Relaxed structures from a DFT study of interstitial Li at the As core of the 30° Shockley partial in BAs (F-43m)

They can include metastable forms and reference structures, such as a clean host or a free molecule. Learned potentials proposed many of the starting structures, and made any amorphous part.

The defect in the dipole's cell (As288B288Li, charge +1), relaxed in r2SCAN:
577
Lattice="18.0959 -16.6167 0.8433 17.1672 16.6167 -0.6945 0 0 13.5337" pbc="T T T"
As 10.554 7.954 -0.266
B 12.53 8.637 -0.168
B 24.257 8.632 -0.213
B 14.581 3.107 -0.055
As 14.529 5.179 -0.113
As 20.399 5.176 -0.093
B 16.485 5.866 -0.091
B 22.337 5.873 -0.138
As 16.465 7.938 -0.104
As 22.317 7.933 -0.148
B 18.421 8.623 -0.1
As 12.546 10.721 -0.147
As 18.424 10.694 -0.077
B 14.524 11.399 -0.085
B 20.377 11.379 -0.097
As 18.511 2.413 -0.019
B 20.445 3.109 -0.046
As 14.571 13.474 -0.017
As 20.399 13.45 -0.043
B 16.547 14.167 0.007
As 10.906 -0.391 0.149
As 16.665 -0.352 0.088
B 12.799 0.335 0.078
B 18.594 0.342 0.068
B 22.655 -2.406 0.224
B 10.939 -2.475 0.255
As 24.71 -5.85 0.38
B 9.051 -5.313 0.396
As 9.056 -3.295 0.387
As 26.688 -3.016 0.422
As 7.088 -5.943 0.496
B 26.683 -5.128 0.471
B 5.174 -2.482 0.604
As 5.218 -0.378 0.726
B 28.709 -2.373 0.774
B 3.339 0.354 0.825
As 34.773 -0.355 0.97
B 32.857 0.354 1.018
As 3.534 2.437 1.002
B 5.532 3.123 1.052
As 28.855 -0.295 1.155
As 5.589 5.202 1.152
B 29.114 3.184 1.295
As 29.138 5.232 1.323
B 7.577 5.861 1.317
B 25.252 5.91 1.443
As 25.239 7.957 1.45
B 9.567 8.664 1.391
As 9.648 2.372 1.492
As 27.181 2.521 1.487
As 11.565 5.174 1.496
As 23.322 5.192 1.541
As 13.518 7.947 1.541
As 21.436 2.42 1.646
B 11.613 3.094 1.567
B 23.36 3.126 1.583
As 17.472 5.175 1.61
B 13.532 5.868 1.559
B 19.418 5.863 1.599
As 19.396 7.93 1.587
B 15.484 8.63 1.583
B 21.342 8.617 1.556
As 15.494 10.706 1.608
As 21.339 10.678 1.575
B 17.458 11.392 1.625
As 8.081 -0.607 1.663
B 21.533 0.349 1.729
As 15.579 2.414 1.662
B 17.523 3.105 1.66
As 17.497 13.466 1.687
B 19.456 14.161 1.677
B 17.748 -13.472 1.844
As 13.75 -0.362 1.802
As 19.601 -0.349 1.761
As 25.398 -0.294 1.753
B 9.89 0.305 1.805
B 15.68 0.343 1.771
As 15.79 -14.172 1.854
As 17.795 -11.4 1.906
B 19.757 -10.709 1.923
As 19.777 -8.634 1.949
B 15.864 -7.944 1.945
As 15.851 -5.877 1.934
B 17.796 -5.183 1.922
As 11.916 -3.146 1.949
As 17.753 -3.113 1.873
B 13.839 -2.433 1.887
B 19.697 -2.42 1.87
B 13.913 -10.698 1.958
As 13.919 -8.637 1.976
B 21.741 -7.946 1.991
As 21.737 -5.868 1.974
B 11.945 -5.213 1.991
B 23.699 -5.171 2.036
As 23.667 -3.091 1.966
B 25.62 -2.357 2.022
As 25.694 -8.655 2.14
B 10.022 -7.984 2.077
As 10.016 -5.935 2.083
B 8.065 -2.594 2.068
As 27.678 -5.852 2.208
B 6.115 -5.263 2.212
As 6.124 -3.213 2.247
B 27.168 0.57 2.173
B 29.665 -5.192 2.377
B 6.332 0.308 2.39
As 29.706 -3.111 2.45
B 31.711 -2.439 2.526
As 2.382 -0.362 2.5
B 0.465 0.351 2.549
As 31.905 -0.354 2.695
B 30.028 0.35 2.775
As 6.514 2.422 2.752
As 30.08 2.453 2.927
B 28.168 5.921 3.035
B 8.579 3.059 3.088
B 26.208 3.285 3.139
As 8.577 5.157 3.061
As 26.207 5.289 3.132
As 10.555 7.957 3.119
B 10.559 5.858 3.153
B 22.344 5.871 3.245
As 22.321 7.933 3.235
B 12.53 8.64 3.218
B 24.266 8.623 3.171
As 12.544 10.726 3.24
As 12.629 2.405 3.304
As 24.326 2.457 3.278
B 14.581 3.106 3.329
B 20.452 3.107 3.336
As 14.528 5.179 3.271
As 20.404 5.175 3.29
B 16.485 5.866 3.293
As 16.466 7.938 3.279
B 18.422 8.625 3.283
As 18.427 10.696 3.305
B 14.521 11.401 3.303
B 20.383 11.382 3.285
As 20.414 13.455 3.338
B 18.616 0.343 3.446
B 24.362 0.368 3.391
As 18.517 2.414 3.363
As 14.565 13.476 3.373
B 16.54 14.168 3.397
As 18.698 -14.174 3.524
B 20.674 -13.473 3.548
As 16.683 -0.351 3.467
As 22.477 -0.337 3.459
B 12.749 0.339 3.482
B 14.848 -13.464 3.574
As 14.879 -11.396 3.628
As 20.729 -11.4 3.616
B 16.828 -10.705 3.609
As 16.841 -8.635 3.632
B 18.795 -7.945 3.636
As 18.783 -5.873 3.624
B 14.869 -5.19 3.626
B 20.737 -5.183 3.645
As 14.829 -3.122 3.58
As 20.694 -3.112 3.588
B 10.926 -2.467 3.645
B 16.763 -2.422 3.553
B 22.641 -2.406 3.611
As 10.824 -0.403 3.559
B 22.705 -10.719 3.678
As 11.004 -8.652 3.744
As 22.73 -8.635 3.7
B 12.944 -7.952 3.68
As 12.932 -5.891 3.671
Li 8.209 0.784 3.714
B 24.705 -7.948 3.797
As 24.712 -5.851 3.762
B 9.026 -5.243 3.789
As 9.015 -3.175 3.787
As 26.702 -3.03 3.799
As 7.088 -5.938 3.881
B 26.689 -5.136 3.852
B 5.206 -2.487 3.986
B 27.229 0.565 3.997
B 28.737 -2.391 4.136
As 5.332 -0.4 4.098
B 3.409 0.347 4.181
As 34.749 -0.355 4.38
As 28.987 -0.318 4.416
B 32.828 0.353 4.431
As 3.55 2.433 4.383
B 5.543 3.118 4.462
As 5.593 5.199 4.537
B 29.133 3.193 4.645
As 27.213 2.513 4.717
As 29.145 5.237 4.695
B 7.579 5.86 4.707
B 9.566 8.666 4.777
As 9.665 2.398 4.938
As 11.567 5.178 4.884
As 23.319 5.194 4.933
B 13.535 5.869 4.944
B 25.25 5.913 4.855
As 13.519 7.947 4.924
As 25.239 7.959 4.853
B 21.342 8.616 4.94
As 25.525 -0.28 5.012
As 15.583 2.414 5.043
As 21.431 2.421 5.038
B 11.634 3.098 4.957
B 17.525 3.106 5.042
B 23.355 3.128 4.974
As 17.473 5.175 4.993
B 19.419 5.864 4.981
As 19.396 7.93 4.97
B 15.486 8.63 4.966
As 15.497 10.704 4.99
As 21.337 10.677 4.961
B 17.461 11.392 5.007
B 15.691 0.343 5.14
B 21.514 0.349 5.138
As 17.503 13.465 5.066
B 19.464 14.16 5.055
As 15.783 -14.172 5.245
B 17.744 -13.471 5.234
As 13.769 -0.361 5.169
As 19.59 -0.349 5.164
As 17.793 -11.399 5.292
B 13.917 -10.695 5.337
B 19.756 -10.707 5.309
As 19.777 -8.632 5.333
B 15.865 -7.943 5.329
As 15.85 -5.876 5.319
B 17.795 -5.184 5.307
As 11.92 -3.149 5.328
As 17.751 -3.114 5.259
As 23.68 -3.079 5.343
B 13.843 -2.433 5.264
B 19.694 -2.42 5.257
B 9.817 0.3 5.276
As 13.921 -8.635 5.359
B 10.023 -7.984 5.45
B 21.743 -7.944 5.376
As 10.018 -5.936 5.448
As 21.74 -5.864 5.357
B 11.947 -5.215 5.369
B 23.706 -5.164 5.417
B 25.646 -2.344 5.385
As 25.694 -8.655 5.524
B 8.046 -2.574 5.549
As 27.675 -5.849 5.595
B 6.113 -5.265 5.601
As 6.115 -3.216 5.65
B 29.659 -5.185 5.766
As 29.694 -3.1 5.846
B 6.242 0.336 5.849
B 31.692 -2.432 5.918
As 2.415 -0.362 5.863
B 0.497 0.352 5.914
As 8.039 -0.582 5.963
As 31.806 -0.341 6.109
B 29.857 0.384 6.198
As 6.529 2.406 6.163
As 30.031 2.465 6.317
B 28.174 5.908 6.416
B 8.566 3.05 6.504
B 26.269 3.115 6.51
As 8.573 5.155 6.451
As 26.242 5.198 6.508
B 10.556 5.859 6.54
As 10.555 7.956 6.502
B 22.337 5.873 6.629
As 22.318 7.934 6.62
B 12.531 8.639 6.6
B 24.258 8.634 6.555
As 12.547 10.722 6.62
B 24.512 0.38 6.739
As 12.642 2.406 6.695
As 18.511 2.413 6.748
As 24.348 2.44 6.654
B 14.588 3.109 6.714
B 20.445 3.109 6.721
As 14.532 5.181 6.656
As 20.399 5.177 6.674
B 16.487 5.867 6.677
As 16.466 7.939 6.663
B 18.422 8.624 6.667
As 18.425 10.695 6.69
B 14.524 11.4 6.682
B 20.378 11.381 6.67
As 14.572 13.475 6.749
As 20.401 13.452 6.725
As 22.559 -0.337 6.82
B 12.805 0.335 6.846
B 18.595 0.342 6.834
B 16.547 14.168 6.774
As 18.709 -14.174 6.904
B 20.681 -13.475 6.929
B 16.758 -2.423 6.937
As 10.916 -0.393 6.937
As 16.666 -0.352 6.855
B 14.824 -13.47 6.961
As 14.87 -11.399 7.013
As 20.732 -11.401 6.997
B 16.824 -10.707 6.993
As 16.84 -8.636 7.016
B 18.795 -7.944 7.02
As 18.785 -5.872 7.007
B 14.865 -5.19 7.01
B 20.741 -5.18 7.028
As 14.824 -3.122 6.965
As 20.701 -3.107 6.97
B 10.941 -2.478 7.026
B 22.655 -2.406 6.99
B 22.708 -10.72 7.063
As 10.998 -8.653 7.127
As 22.731 -8.636 7.083
B 12.941 -7.955 7.063
As 12.926 -5.892 7.055
As 24.71 -5.85 7.147
B 24.705 -7.948 7.181
B 9.052 -5.309 7.169
B 26.683 -5.128 7.239
As 9.056 -3.291 7.168
As 26.688 -3.016 7.188
As 7.089 -5.941 7.265
B 5.176 -2.476 7.373
B 28.709 -2.373 7.541
As 5.227 -0.373 7.508
B 3.345 0.354 7.594
As 34.773 -0.355 7.737
B 32.857 0.354 7.784
As 3.543 2.438 7.774
As 28.855 -0.295 7.922
B 5.548 3.117 7.852
As 5.593 5.197 7.924
B 29.114 3.184 8.062
As 29.138 5.232 8.089
B 7.578 5.864 8.092
B 25.252 5.909 8.21
As 25.239 7.956 8.217
B 9.567 8.665 8.159
As 9.652 2.37 8.279
As 27.181 2.521 8.253
B 11.612 3.096 8.336
B 23.36 3.126 8.35
As 11.567 5.175 8.266
As 23.322 5.192 8.307
B 13.533 5.869 8.327
As 13.518 7.948 8.308
B 21.343 8.618 8.324
As 21.34 10.68 8.342
As 15.581 2.414 8.432
As 21.436 2.42 8.413
B 17.524 3.105 8.428
As 17.472 5.175 8.378
B 19.419 5.864 8.367
As 19.396 7.931 8.354
B 15.484 8.631 8.35
As 15.494 10.706 8.375
B 17.458 11.393 8.392
B 19.455 14.161 8.443
As 19.601 -0.349 8.528
As 25.398 -0.294 8.519
B 15.682 0.343 8.538
B 21.533 0.349 8.496
As 17.497 13.467 8.453
As 15.79 -14.172 8.62
B 17.747 -13.472 8.611
As 17.753 -3.113 8.64
B 19.697 -2.42 8.637
As 8.097 -0.567 8.558
As 13.754 -0.362 8.573
B 9.905 0.317 8.585
As 17.795 -11.4 8.673
B 13.913 -10.698 8.724
B 19.757 -10.709 8.691
As 13.919 -8.637 8.743
As 19.777 -8.634 8.716
B 15.864 -7.944 8.712
As 15.851 -5.877 8.701
As 21.736 -5.868 8.741
B 17.796 -5.183 8.689
As 11.918 -3.148 8.719
As 23.667 -3.091 8.732
B 13.841 -2.433 8.654
B 10.023 -7.986 8.844
B 21.741 -7.946 8.759
B 11.946 -5.214 8.758
B 23.699 -5.17 8.803
B 8.068 -2.577 8.848
B 25.62 -2.357 8.789
As 25.694 -8.654 8.908
As 10.018 -5.938 8.851
B 27.168 0.57 8.94
As 27.678 -5.851 8.975
B 6.117 -5.259 8.98
As 6.127 -3.206 9.017
B 29.665 -5.191 9.144
As 29.706 -3.111 9.217
B 6.345 0.321 9.181
B 31.711 -2.439 9.293
As 2.381 -0.361 9.267
B 0.464 0.351 9.315
As 31.905 -0.354 9.461
B 30.028 0.35 9.542
As 6.554 2.39 9.535
As 30.08 2.453 9.694
As 8.578 5.145 9.827
B 28.168 5.919 9.802
B 8.575 3.035 9.866
B 26.208 3.285 9.905
As 26.207 5.288 9.898
B 10.555 5.857 9.92
As 10.554 7.956 9.886
B 24.266 8.622 9.938
As 24.326 2.457 10.045
As 14.527 5.178 10.039
B 22.344 5.871 10.012
As 16.465 7.938 10.046
As 22.321 7.933 10.002
B 12.529 8.64 9.985
B 18.421 8.625 10.05
As 12.544 10.725 10.007
As 12.624 2.404 10.076
As 18.517 2.414 10.131
B 14.577 3.105 10.098
B 20.452 3.107 10.103
As 20.404 5.175 10.057
B 16.484 5.866 10.06
As 18.427 10.696 10.072
B 14.521 11.401 10.07
B 20.382 11.383 10.052
As 14.564 13.476 10.14
As 20.413 13.455 10.104
As 16.683 -0.351 10.235
As 22.477 -0.337 10.226
B 12.748 0.335 10.249
B 18.616 0.343 10.213
B 24.362 0.368 10.158
B 16.539 14.168 10.163
As 18.699 -14.174 10.29
B 14.847 -13.464 10.34
B 20.675 -13.474 10.315
As 14.83 -3.122 10.347
B 16.764 -2.422 10.32
As 10.82 -0.396 10.326
As 14.879 -11.396 10.395
As 20.73 -11.401 10.383
B 16.828 -10.705 10.375
B 22.706 -10.719 10.445
As 16.841 -8.635 10.399
B 12.944 -7.952 10.447
B 18.794 -7.944 10.403
As 12.932 -5.891 10.438
As 18.783 -5.873 10.391
B 14.87 -5.19 10.393
B 20.737 -5.183 10.412
As 20.694 -3.111 10.355
B 10.928 -2.462 10.411
B 22.641 -2.406 10.378
As 11.005 -8.655 10.511
As 22.731 -8.635 10.467
As 24.712 -5.851 10.53
B 24.705 -7.947 10.565
As 7.088 -5.939 10.648
B 9.028 -5.248 10.555
B 26.689 -5.135 10.619
As 9.02 -3.184 10.553
As 26.703 -3.03 10.566
B 5.201 -2.481 10.753
B 27.229 0.565 10.764
B 28.737 -2.391 10.903
As 5.33 -0.393 10.861
B 3.407 0.345 10.947
As 34.749 -0.355 11.146
As 3.554 2.431 11.146
As 28.987 -0.318 11.182
B 32.827 0.353 11.197
B 5.551 3.111 11.216
As 5.596 5.193 11.3
B 29.133 3.192 11.412
As 27.213 2.513 11.484
As 29.145 5.237 11.463
B 7.58 5.859 11.468
B 9.566 8.665 11.543
As 11.56 5.169 11.648
B 25.25 5.912 11.622
As 25.239 7.958 11.619
As 9.623 2.36 11.656
B 11.597 3.086 11.719
B 23.355 3.128 11.741
As 23.319 5.193 11.7
B 13.528 5.864 11.71
B 19.419 5.863 11.748
As 13.517 7.943 11.691
As 19.395 7.93 11.737
B 15.484 8.628 11.733
B 21.341 8.616 11.706
As 21.336 10.676 11.726
As 25.525 -0.28 11.779
As 15.581 2.414 11.81
As 21.431 2.421 11.805
B 17.524 3.105 11.809
As 17.472 5.175 11.76
As 15.496 10.703 11.757
B 17.46 11.391 11.774
As 17.501 13.464 11.833
B 19.461 14.16 11.821
As 13.768 -0.361 11.936
As 19.59 -0.349 11.931
B 15.69 0.343 11.908
B 21.514 0.349 11.905
As 15.783 -14.172 12.012
B 17.743 -13.471 11.999
As 17.751 -3.114 12.026
B 13.844 -2.433 12.031
B 19.694 -2.42 12.024
B 9.8 0.305 12.008
As 17.793 -11.399 12.058
B 13.917 -10.695 12.104
B 19.755 -10.707 12.074
As 13.921 -8.635 12.126
As 19.777 -8.632 12.1
B 15.865 -7.943 12.096
B 21.742 -7.943 12.142
As 15.851 -5.876 12.086
As 21.74 -5.864 12.123
B 11.948 -5.215 12.135
B 17.795 -5.183 12.074
As 11.921 -3.148 12.093
As 23.68 -3.079 12.11
B 10.024 -7.987 12.216
As 10.02 -5.941 12.213
B 23.706 -5.163 12.184
B 25.646 -2.344 12.152
As 25.694 -8.657 12.29
B 8.042 -2.575 12.303
As 27.675 -5.85 12.362
B 6.112 -5.266 12.366
As 6.113 -3.217 12.412
B 29.658 -5.186 12.533
As 29.694 -3.101 12.613
As 8.032 -0.566 12.621
As 2.41 -0.363 12.626
B 6.231 0.335 12.607
B 31.692 -2.432 12.685
B 0.495 0.352 12.681
As 31.807 -0.341 12.876
As 6.526 2.399 12.918
B 29.857 0.384 12.965
As 30.031 2.465 13.084
B 8.56 3.04 13.243
As 8.572 5.146 13.21
B 28.174 5.908 13.184
B 26.269 3.115 13.277
As 26.242 5.198 13.275
B 10.553 5.855 13.303
As 24.349 2.44 13.42
B 24.512 0.38 13.506
As 12.631 2.405 13.452
As 22.559 -0.337 13.587
As 18.708 -14.174 13.669
B 14.824 -13.47 13.728
B 20.679 -13.475 13.689
As 14.824 -3.121 13.731
As 20.701 -3.107 13.737
B 16.758 -2.423 13.705
As 14.87 -11.399 13.78
As 20.732 -11.401 13.762
B 16.824 -10.707 13.76
B 22.707 -10.72 13.823
As 16.84 -8.636 13.783
As 22.731 -8.635 13.848
B 12.941 -7.955 13.831
B 18.795 -7.944 13.787
As 12.926 -5.892 13.822
As 18.785 -5.872 13.774
B 14.865 -5.19 13.777
B 20.741 -5.18 13.795
As 10.998 -8.654 13.894
B 24.705 -7.948 13.946
